First-principles data

Compound; Space group; Functional; Remark; Result
Co3Al4; R-3m, no. 166; r2SCAN; -; "C11 278 GPa; C12 94.6 GPa; C13 50.9 GPa; C33 358 GPa; C44 74.1 GPa; C14 44.2 GPa"
Sc3Cu2Zn4; C2/m, no. 12; r2SCAN; -; C46 -15.1 GPa
CaLa2Ni2; P4/mbm, no. 127; r2SCAN; elastically unstable; "C11 24.7 GPa; C12 66.5 GPa; C13 36.1 GPa; C33 60.0 GPa; C44 10.2 GPa; C66 8.6 GPa"
ScRh2Cu; P4/mmm, no. 123; r2SCAN; -; "C11 231 GPa; C12 141 GPa; C13 155 GPa; C33 210 GPa; C44 91.8 GPa; C66 102 GPa"
YAg2GaS4; P1, no. 1; r2SCAN; -; "C11 88.0 GPa; C12 30.5 GPa; C13 34.7 GPa; C22 60.4 GPa; C23 39.9 GPa; C33 83.2 GPa"
Ga7AlO12; P-1, no. 2; r2SCAN; -; "C11 311 GPa; C12 108 GPa; C13 147 GPa; C22 295 GPa; C23 147 GPa; C33 268 GPa"
AsTeSe3; P21/m, no. 11; r²SCAN+rVV10; -; "C11 58.9 GPa; C12 22.0 GPa; C13 12.0 GPa; C22 101 GPa; C23 20.9 GPa; C33 39.6 GPa"
Sn2GeF6; P-1; r2SCAN; -; "C24 5.0 GPa; C25 -2.4 GPa; C26 4.5 GPa; C34 -4.6 GPa; C35 0.3 GPa; C36 5.2 GPa"
Sr7CaN3; P3m1; r²SCAN+rVV10; -; "C11 62.7 GPa; C12 20.7 GPa; C13 5.4 GPa; C33 55.7 GPa; C44 3.2 GPa; C14 1.1 GPa"
La2Au3Si; Fmmm, no. 69; r2SCAN; -; "C11 96.9 GPa; C12 53.9 GPa; C13 61.7 GPa; C22 161 GPa; C23 98.7 GPa; C33 155 GPa"
CaV(AsO4)2; C2/m, no. 12; r²SCAN+U; -; "C44 65.9 GPa; C55 51.5 GPa; C66 47.5 GPa; C15 -27.3 GPa; C25 -15.2 GPa; C35 -6.6 GPa"
V4SiSb2; I4/mcm; r2SCAN; -; "C11 173 GPa; C12 40.3 GPa; C13 36.2 GPa; C33 233 GPa; C44 83.7 GPa; C66 70.1 GPa"
V6Cr5Mn; Immm, no. 71; r2SCAN; -; "C44 44.1 GPa; C55 105 GPa; C66 44.9 GPa"
Ca2LaIrO6; P21/c, no. 14; r2SCAN; -; "C11 197 GPa; C12 119 GPa; C13 85.4 GPa; C22 216 GPa; C23 67.6 GPa; C33 203 GPa"
Y2RhCuGa4; Amm2, no. 38; r2SCAN; -; "C11 164 GPa; C12 101 GPa; C13 46.4 GPa; C22 178 GPa; C23 77.3 GPa; C33 155 GPa"
TaCoAu; Cmcm, no. 63; r2SCAN; -; "C44 74.3 GPa; C55 104 GPa; C66 67.7 GPa"
Mg2TeSe; Cm, no. 8; r²SCAN+rVV10; -; C46 5.1 GPa
Zr2CuZn6; P-3m1, no. 164; r2SCAN; -; "C11 169 GPa; C12 79.3 GPa; C13 96.2 GPa; C33 134 GPa; C44 41.6 GPa; C14 30.4 GPa"
BOS; P1, no. 1; r²SCAN+rVV10; -; "C11 376 GPa; C12 16.7 GPa; C13 11.5 GPa; C22 15.8 GPa; C23 16.5 GPa; C33 22.8 GPa"
SrCuSn4; P21/m, no. 11; r2SCAN; -; "C44 10.5 GPa; C55 23.4 GPa; C66 24.9 GPa; C15 -0.4 GPa; C25 -0.3 GPa; C35 -0.1 GPa"
BaRuSi; Cmcm; r²SCAN+rVV10; elastically unstable; "C11 104 GPa; C12 2.5 GPa; C13 26.0 GPa; C22 17.2 GPa; C23 9.2 GPa; C33 116 GPa"
La6NiGe2S14; P3, no. 143; r2SCAN; -; C15 -0.9 GPa
Ba2PtSi; R3m, no. 160; r²SCAN+rVV10; -; "C11 51.2 GPa; C12 20.7 GPa; C13 2.7 GPa; C33 29.1 GPa; C44 1.2 GPa; C14 0.7 GPa"
YCrO4F; C2/m, no. 12; r2SCAN; -; C46 -0.7 GPa
YMgZn2; P63/mmc; r2SCAN; -; "C11 126 GPa; C12 34.3 GPa; C13 29.6 GPa; C33 147 GPa; C44 41.1 GPa"
YTi2TaO8; C2/m, no. 12; r2SCAN; -; "C44 128 GPa; C55 55.7 GPa; C66 45.7 GPa; C15 37.2 GPa; C25 -25.1 GPa; C35 8.8 GPa"
Sc4Bi2SbSe; P2/m, no. 10; r²SCAN+rVV10; -; C46 17.9 GPa
chromium(III) phosphide (CrP); P-6m2, no. 187; r2SCAN; -; "C11 329 GPa; C12 108 GPa; C13 147 GPa; C33 471 GPa; C44 188 GPa"
LaYIr2Ga2; P-3m1; r2SCAN; -; "C11 186 GPa; C12 135 GPa; C13 80.8 GPa; C33 107 GPa; C44 22.9 GPa; C14 8.6 GPa"
ScAu; P21/m, no. 11; r2SCAN; -; "C11 119 GPa; C12 87.6 GPa; C13 70.7 GPa; C22 170 GPa; C23 97.7 GPa; C33 178 GPa"
Sc2SnTe4; C2/m; r²SCAN+rVV10; -; "C44 20.2 GPa; C55 19.9 GPa; C66 24.4 GPa; C15 -0.2 GPa; C25 -1.1 GPa; C35 1.5 GPa"
PtAgBi6; R-3; r²SCAN+rVV10; -; C15 -2.9 GPa